Simulation summary

Within r2SCAN+rVV10, DyAl2Si2 in P-3m1 is found to have an incompressibility of 87 GPa. Nb2SiB2 in Pmmn was studied in DFT-PBEsol, where its incompressibility equals 250 GPa.